DFT results

Compound	Space group	Case	Method	Remark	Result
InAl<sub>2</sub>Sb<sub>3</sub>	Cc, monoclinic	-	HSE	-	mean atomic volume 31 A^3/atom
Sr3RhIn3Sn2	P-62m	-	TM	-	D(E) averaged from about 0.2 eV below to about 0.2 eV above E<sub>F</sub> 0.660 states/eV per atom
SnGe4Te5	Cm	-	GGA-PBEsol	-	mean atomic volume 27 A^3/atom
ordered Cd<sub>0.5</sub>Hg<sub>0.375</sub>Zn<sub>0.125</sub>S	Pm, monoclinic	neutral vacancy on the Hg sublattice (site 1 of 3), 32-atom cell, from the pure elements	r2SCAN+SOC	doubtful: it includes the strain energy of another functional's geometry	formation enthalpy 3.0 eV
L12 Pt3Sn	Pm-3m	Lu substituting for Sn, 1 in 8	HSE	-	D(E) averaged from about 0.4 eV below to about 0.4 eV above E<sub>F</sub> 0.286 states/eV per atom
Co<sub>3</sub>RhSb<sub>8</sub>	P1, triclinic	-	r²SCAN	-	D(E) averaged from about 0.4 eV below to about 0.4 eV above E<sub>F</sub> 0.212 states/eV per atom; enthalpy of mixing ΔH<sub>mix</sub> from the P21/c end members RhSb<sub>2</sub> and CoSb<sub>2</sub> 6.833 meV atom⁻¹
(1 1 0)-oriented Ni<sub>3</sub>Cu surface	P4/mmm, tetragonal	7.0 Å film	vdW-DF-cx	-	electron work function 4.8 eV
MgIr2O6	P42/mnm	(001) surface, 9.3 Å film	HSE	doubtful: it includes the strain energy of another functional's geometry	surface energy 2.1 J m⁻²
MgNi2O4	I41/amd	Ca substituting for Mg, 1 in 4	HSE	doubtful: it includes the strain energy of another functional's geometry	substitutional energy 0.2 eV
SnGeBi<sub>2</sub>Se<sub>5</sub>	Cm, monoclinic	-	HSE	-	shortest interatomic distance d<sub>min</sub> 2.521 angstrom
HfZr<sub>4</sub>PtS<sub>12</sub>	C2/m, monoclinic	-	HSE12	-	calculated E<sub>g</sub> 2.0 eV
(0001)-oriented Ru<sub>3</sub>Ir surface	P6<sub>3</sub>/mmc, hexagonal	8.6 Å film	r2SCAN+rVV10	-	calculated E<sub>g</sub> 0.0 eV
CdMo<sub>11</sub>Ir<sub>4</sub>	I4<sub>1</sub>/amd, tetragonal	far pair	HSE	doubtful: it includes the strain energy of another functional's geometry	binding energy E<sub>b</sub> of the defect pair (negative for attraction) 1.450 eV
(1 0 0)-oriented ordered Cd<sub>0.6</sub>Zn<sub>0.4</sub>S<sub>0.4</sub>Te<sub>0.6</sub> surface	Imm2, orthorhombic	8.6 Å film	r2SCAN+rVV10	-	EA 3.9 eV
SiO2	C2/m	Ag substituting for Si (site 2 of 3), 1 in 12	DSH	-	calculated E<sub>gap</sub> (HOMO-LUMO) 5.538 eV; net magnetic moment of the simulation cell (spin only) 1 Bohr magnetons; maximum site-projected spin moment 0.614 Bohr magnetons
Ba<sub>3</sub>Pd<sub>2</sub>Zn<sub>4</sub>	C2/m, monoclinic	-	HSE	-	D(E) averaged from about 0.4 eV below to about 0.4 eV above E<sub>F</sub> 0.545 states/eV per atom
Ti<sub>2</sub>Co<sub>3</sub>Ir	R-3m, rhombohedral	-	GGA-PBEsol	-	formation energy per atom -0.4 eV per atom
In<sub>5</sub>Ga<sub>2</sub>Te<sub>5</sub>Se<sub>2</sub>	Cm, monoclinic	Al incorporated on the In sublattice (site 4 of 5), 1 in 15	GGA-PBEsol	-	D(E) averaged from about 0.4 eV below to about 0.4 eV above E<sub>F</sub> 0.399 states/eV per atom
Au<sub>2</sub>In<sub>2</sub>SnSb	P-4m2, tetragonal	Pb incorporated on the Sb sublattice, 1 in 4	r²SCAN	-	a-axis length 4.726 angstrom; c lattice constant 6.704 angstrom; mean dopant–neighbour distance over the 4 closest atoms 2.975 angstrom; relative variation of the volume per atom 0.419 %
(0 0 1)-oriented Rh<sub>2</sub>MoO<sub>6</sub> surface	P4<sub>2</sub>/mnm, tetragonal	18.0 Å film	HISS	doubtful	calculated direct gap E<sub>g</sub>,dir 1.148 eV
(0 1 0)-oriented PtSTe surface	P2<sub>1</sub>/m, monoclinic	13.6 Å film	GGA-PBEsol	-	nearest-neighbor distance averaged over all atoms 2.432 angstrom; film thickness measured between the outermost atomic centers 11.59 angstrom; shortest interatomic distance d<sub>min</sub> 2.275 angstrom
TaSn<sub>2</sub>S<sub>4</sub>Se<sub>2</sub>	C2/m, monoclinic	two-dimensional crystal, 1 layer	r2SCAN+D3(BJ)	-	formation energy per atom -0.6 eV per atom
ordered Mg<sub>0.25</sub>Hg<sub>0.75</sub>Te	Pmn2<sub>1</sub>, orthorhombic	-	HSE	-	calculated maximum gap around the Fermi energy 0.785 eV; calculated E<sub>gap</sub> (HOMO-LUMO) 0.785 eV
stannite Cu<sub>2</sub>ZnGeTe<sub>4</sub>	-	Sn incorporated on the Te sublattice, 1 in 16	HSE	-	calculated E<sub>gap</sub> (HOMO-LUMO) 0.000 eV
(1 0 0)-oriented MgTiZn surface	P4/nmm, tetragonal	7.9 Å film	LDA	doubtful: it includes the strain energy of another functional's geometry	surface energy 1.5 J m⁻²
Sc-Rh-Pt compound ScRhPt2	No. 123	point defect Pt_Sc⁰, 32-atom supercell	SOGGA11	-	D(E) averaged from about 0.4 eV below to about 0.4 eV above E<sub>F</sub> 0.862 states/eV per atom
CdC2O4	P21/c	Si substituting for C, 8.33% Si	GW (G₀W₀@r2SCAN)	doubtful: differences from other cells or methods may come from unequal k-meshes, smearings or other settings	calculated maximum gap around the Fermi energy 5.421 eV; calculated E<sub>gap</sub> (HOMO-LUMO) 5.421 eV
Ca<sub>2</sub>CoCuO<sub>4</sub>	Cmmm, orthorhombic	-	GGA-PBEsol	-	formation energy per atom -1.7 eV per atom
Sr<sub>4</sub>Sn<sub>4</sub>O<sub>11</sub>	Pm, monoclinic	-	LMBJ	-	calculated maximum gap around the Fermi energy 1.129 eV; calculated E<sub>gap</sub> (HOMO-LUMO) 1.073 eV
La2IrAg	R-3m	(11-20) surface, 4.2 Å film	GGA-PBEsol	-	D(E) averaged from about 0.2 eV below to about 0.2 eV above E<sub>F</sub> 0.699 states/eV per atom
(11-20)-oriented Cu<sub>7</sub>Al surface	R-3m, rhombohedral	6.4 Å film	HSE	-	D(E) averaged from about 0.2 eV below to about 0.2 eV above E<sub>F</sub> 0.202 states/eV per atom
(1 0 0)-oriented LiEuO<sub>2</sub> surface	Pnma, orthorhombic	5.6 Å film	CHGNet 0.3.0 (machine-learned potential)	-	surface energy 0.9 J m⁻²